{"formula": "LaAlSiS5", "sg": "P212121", "xc": "r²SCAN+rVV10", "atomic volume [Å³/atom]": 21.3}
{"formula": "barium orthoarsenate (Ba3(AsO4)2)", "sg": "#166", "xc": "HSE06 hybrid DFT", "energy release (−ΔE) on reactive uptake of CO2 [eV per molecule]": 0.85}
{"formula": "Tb2MgS4", "sg": "Fd-3m", "xc": "HSEsol", "remark": "4f levels left out", "calculated VBM–CBM gap [eV]": 2.55}
{"formula": "RuNb3", "sg": "#223", "xc": "r2SCAN meta-GGA", "formation energy per atom [eV per atom]": -0.24}
{"formula": "K4GeO3(NH2)2", "sg": "P21/c", "xc": "r2SCAN meta-GGA", "net magnetization [Bohr magnetons per atom]": 0.00}
{"formula": "bromine pentafluoride (BrF5)", "sg": "#62", "xc": "r²SCAN+rVV10", "net magnetization [Bohr magnetons per atom]": 0.00}
{"formula": "ordered Rb0.5K0.5S", "sg": "#189", "xc": "r²SCAN+rVV10", "formation energy per atom [eV per atom]": -1.11}
{"formula": "Cs2AgWS5H", "sg": "#25", "xc": "HSE06 hybrid DFT", "atomic volume [Å³/atom]": 34.7}
{"formula": "Co16Ti6Si7", "sg": "#225", "xc": "r2SCAN meta-GGA", "bulk modulus B [GPa]": 200}
{"formula": "GaC3N5", "sg": "#59", "xc": "r²SCAN+rVV10", "atomic volume [Å³/atom]": 9.8}
{"formula": "TiY2LaLiO7", "sg": "#4", "xc": "r2SCAN meta-GGA", "atomic volume [Å³/atom]": 12.6}
{"formula": "Re3Se4Cl", "sg": "#2", "xc": "r²SCAN+rVV10", "formation energy per atom [eV per atom]": -0.57}
{"formula": "CuMoSi2", "sg": "#129", "xc": "r2SCAN meta-GGA", "atomic volume [Å³/atom]": 13.3}
{"formula": "C5H4", "sg": "#11", "case": "scheme: MBD, parts: chains", "xc": "HSE06+TS (on r²SCAN+rVV10's structures)", "interchain binding energy (HSE06+TS) [meV/Å]": 484}
{"formula": "Zn2MoO5", "sg": "C2", "xc": "r2SCAN meta-GGA", "D_calc [g/cm^3]": 5.24, "signed distance to the hull of all other phases (positive above) [meV atom⁻¹]": 135, "cohesive energy [eV per atom]": 4.61}
{"formula": "Ge2TaSe4", "sg": "#194", "xc": "r²SCAN+rVV10", "D_calc [g/cm^3]": 6.79, "signed distance to the hull of all other phases (positive above) [meV atom⁻¹]": 19, "cohesive energy [eV per atom]": 4.42, "density of states at the Fermi level [per eV per atom]": 0.14}
{"formula": "beryllium carbide (Be2C)", "sg": "#225", "xc": "r2SCAN meta-GGA", "G [GPa]": 243, "Young's modulus of elasticity [GPa]": 524, "lab value": "Young's modulus = 314.4 GPa (CaF2 type)"}
{"formula": "Ta3LiN4", "sg": "#51", "xc": "r2SCAN meta-GGA", "D_calc [g/cm^3]": 12.52, "signed distance to the hull of all other phases (positive above) [meV atom⁻¹]": 14, "cohesive energy [eV per atom]": 6.94, "density of states at the Fermi level [per eV per atom]": 0.06}
{"formula": "NiCo7Si16", "sg": "#225", "xc": "r2SCAN meta-GGA", "net magnetization [Bohr magnetons per atom]": 0.00}
{"formula": "SmMn2Si2", "sg": "I4/mmm", "xc": "r2SCAN meta-GGA", "atomic volume [Å³/atom]": 17.3}
{"formula": "Ti4CrFeC4H2", "sg": "#99", "xc": "r2SCAN meta-GGA", "atomic volume [Å³/atom]": 9.6}
{"formula": "Co9Si", "sg": "#166", "xc": "r2SCAN meta-GGA", "D_calc [g/cm^3]": 8.52, "signed distance to the hull of all other phases (positive above) [meV atom⁻¹]": 10, "cohesive energy [eV per atom]": 4.81, "density of states at the Fermi level [per eV per atom]": 0.90}
{"formula": "In3Rh2Co6Ti4Ge", "sg": "#166", "xc": "r2SCAN meta-GGA", "D_calc [g/cm^3]": 8.44, "signed distance to the hull of all other phases (positive above) [meV atom⁻¹]": 136, "cohesive energy [eV per atom]": 4.63, "density of states at the Fermi level [per eV per atom]": 0.50}
{"formula": "magnesium ferrite (MgFe2O4)", "sg": "#166", "xc": "r²SCAN, by a search for non-collinear orders", "M_tot (noncollinear) [μB per formula unit]": 0.00}
{"formula": "ScCaCF", "sg": "#166", "xc": "r2SCAN meta-GGA", "formation energy per atom [eV per atom]": -1.79}
{"formula": "Zn3Co3C", "sg": "#227", "case": "double counting: fixed, bands: pbesol, kelvin: 600", "xc": "PBEsol+DMFT at 600 K with a fixed double counting, paramagnetic", "paramagnetic DMFT band gap [eV]": 0.0, "m*/m_band (DMFT)": 1.49, "Sommerfeld coefficient γ per formula unit from DMFT [mJ/(mol K²)]": 12.4, "maximum single-axis long-lived local moment of the paramagnetic phase from DMFT [μ_B]": 0.20, "largest instantaneous local magnetic moment along one axis from DMFT [μ_B]": 1.41}
{"formula": "(CH3Cl)2(Cl2)", "sg": "#12", "xc": "HSE06 hybrid DFT", "calculated VBM–CBM gap [eV]": 4.29}
{"formula": "YSrO2", "sg": "#12", "xc": "r2SCAN meta-GGA", "remark": "the magnetic order is undecided", "maximum on-site magnetic moment [μ_B]": 0.08, "saturation magnetization [T]": 0.01, "modulus of the electron spin polarization P(EF) [%]": 24}
{"formula": "Be2Mn", "sg": "#194", "xc": "r2SCAN meta-GGA", "maximum on-site magnetic moment [μ_B]": 3.08, "saturation magnetization [T]": 0.00, "modulus of the electron spin polarization P(EF) [%]": 0.00, "FM stabilisation energy against the most favourable competing order [meV per magnetic atom]": -226}
{"formula": "Fe5Ti4Gd", "sg": "#83", "case": "(211) facet", "xc": "r2SCAN meta-GGA", "work function Φ [eV]": 3.84}
{"formula": "Ti2SiS5", "sg": "C2/m", "xc": "r²SCAN+rVV10", "formation energy per atom [eV per atom]": -1.29}
{"formula": "NbTi3P5", "sg": "#156", "xc": "r²SCAN+rVV10", "atomic volume [Å³/atom]": 15.6}